formula; symmetry; case; functional; remark; result
carborundum; P63mc, hexagonal; 4H polytype, [0001] uniaxial compression, all other stress components zero; DFT (r2SCAN); -; "transverse strain ε_[2-1-10] under an applied compressive strain of 12% 1.7 %; transverse strain ε_[2-1-10] under an applied compressive strain of 14% 2.2 %; transverse strain ε_[2-1-10] under an applied compressive strain of 16% 2.7 %; transverse strain ε_[2-1-10] under an applied compressive strain of 18% 3.4 %; transverse strain ε_[2-1-10] under an applied compressive strain of 20% 4.2 %; transverse strain ε_[2-1-10] under an applied compressive strain of 21% 4.6 %"
S at the coincidence boundary between Mo (110) and TiN (001); -; solute replacing Mo, d = 1.5 Å from the interface plane, solute density 1/0.84 nm⁻², coincidence cell 12:10, twist 26.2°, ε(TiN) = -1.9%, -4.1%; DFT (r2SCAN); "not checked against measurements; an idealized interface, with no sites tried inside the TiN; the solute relaxes over 1 Å off that site"; segregation energy ΔE_seg from a bulk Mo substitutional site (negative if bound) -2.31 eV
C_Se in free-standing monolayer 1T-HfSe2; -; -; r2SCAN+rVV10; "depends on the cell's size; a carrier spreads over the cell; not checked against measurements"; formation energy when neutral (from graphite and solid Se) 4.47 eV
low-density a-InGaZnO4 (ρ = 5.53 g/cm³); -; "Zn atom (bonded to 4 O; 2.66 Å from the defect) at an O vacancy holding two H (charge +2; as one H on metal and a hydroxyl; the missing O was bonded to 4 In; nearest metals In at 2.3 Å, In at 2.3 Å, In at 2.3 Å, In at 2.6 Å and Ga at 3.6 Å)"; DFT (r2SCAN); "such values missed their lab check; a learned potential made the glass; the sign means little, as η is near 1"; "⁶⁷Zn NMR quadrupolar coupling parameter C_Q -10.1 MHz; EFG tensor asymmetry 0.90"
uncovered (-111) face of HfO2 in the monoclinic phase; -; one impact of a neutral 25 eV Cl atom, incident along the normal, aimed at a point 0.1 Å from the highest Hf atom, on a line that passes 1.69 Å from O at the top and 0.10 Å from Hf 0.9 Å below the top, slab at 0 K, at the moment of the greatest force on the projectile; r2SCAN+rVV10 on r2SCAN geometries; "not checked against measurements; one trajectory, not a mean"; potential energy referenced to the undisturbed surface and a distant projectile 20.46 eV
gas-phase reaction CoCp(CO)(NH3) → CoCp(NH3) + CO; -; -; a collision-limit estimate on PBE0-D3(BJ); "not checked against measurements; a ground state's spin is unsure"; "upper limit of log10 k∞ (k∞ in s⁻¹) at 200 °C 3.3; upper limit of log10 k∞ (k∞ in s⁻¹) at 300 °C 5.7; upper limit of log10 k∞ (k∞ in s⁻¹) at 400 °C 7.4"
amorphous MoO3 with 4.1 OH per nm² (a model of molybdenum's native oxide); -; reaction O-H* + HfCp2Me2 → O-Hf(C5H5)Me2* + CpH (HfCp2Me2 = bis(cyclopentadienyl)dimethylhafnium), 1.46 nm² cell, gas at 10 Pa; transition-state theory on r2SCAN+rVV10; "this method missed its lab check on sticking probabilities; an upper limit; from a constrained structure, not a true saddle; one patch of a glass that a learned potential made; with estimated vibrations"; "log10 of the frequency factor for reaction of the adsorbed molecule in s⁻¹ at 250 °C 12.3; log k (base 10, k in s⁻¹) for the surface reaction from the adsorbed state at 250 °C 1.7"
[Ru(NO3)(H2O)5]⁺(aq) = [Ru(NO3)(OH)(H2O)4](aq) + H⁺(aq); -; ligand, in any protonation state: nitrate; ωB97M-V/C-PCM//B3LYP-D4 with no outer waters and a literature proton hydration energy; the same calculation in ωB97M-V/SMD missed its lab check; acid dissociation constant (pKa) at 25 °C 10.9
vitreous Al2SiO5; -; reaction Si-O + H2O → Si-OH + H-O of one molecule with one Si-O bond, one representative site: d(Si–O) = 1.66 Å, attacked Si neighbors 4 O, leaving O neighbors 1 Si + 2 Al, ∠Si–O–X = 106°, 116° from this bond; r2SCAN on r2SCAN+rVV10 geometries; "not checked against measurements; a learned potential made the glass; other bonds change too; the search is unsure in glasses with a metal"; pre-reaction complex (PRC) formation energy from the free gas molecule and the empty glass host -0.71 eV
the reaction CH2CHCO* → CHCHCO* + H* on Rh(111); -; -; harmonic transition-state theory on optB88-vdW//rev-vdW-DF2; the same calculation in rev-vdW-DF2 missed its lab check on barriers; "log₁₀ of the forward rate constant k_f (s⁻¹) at 200 °C 7.5; log₁₀ of the forward rate constant k_f (s⁻¹) at 300 °C 8.5; log₁₀ of the forward rate constant k_f (s⁻¹) at 400 °C 9.2; log10 of the reverse reaction rate per site in s⁻¹ at unit coverages and 300 °C 8.1"
bare TiN(100); -; "reaction Mo(cht)(CO)3 → C10H7MoO3* + H* (by C-H scission, on the surface's metal atoms; Mo(cht)(CO)3 = tricarbonyl(cycloheptatriene)molybdenum) at a full inhibitor layer of butanethiol (bound by BuSH → C4H9S* + ½ H2; 5.6 per nm²), 1.78 nm² cell, gas at 10 Pa"; transition-state theory on r2SCAN+rVV10; "not checked against measurements; from a constrained structure, not a true saddle; its electronic state is in doubt; other bonds change too; the inhibitors move aside, over an unknown barrier; the reference layer relaxed to a lower form; with estimated vibrations"; "log10 of the frequency factor for reaction of the adsorbed molecule in s⁻¹ at 250 °C 10.8; log k (base 10, k in s⁻¹) for the surface reaction from the adsorbed state at 250 °C -55.0"
Si(100)-(2×1) with mixed OH/H termination, one OH and one H on every dimer, all OH on a common side of the row; -; etch step (*Si)2(*SiH)Si(OH) + HBr(g) → (*Si)2SiBr(OH) + *SiH2 (HBr breaking the Si-Si dimer bond), lateral cell area of 1.18 nm²; transition-state theory on RPBE//r2SCAN+rVV10; r2SCAN+rVV10 missed its lab check on barriers; "log10 of the rate per vacant site in s⁻¹ for barrier crossing from the gas phase, 1 Torr and 25 °C -15.7; log10 of the rate per vacant site in s⁻¹ for barrier crossing from the gas phase, 1 Torr and 250 °C -7.9; log10 of the rate per vacant site in s⁻¹ for barrier crossing from the gas phase, 1 Torr and 600 °C -3.6"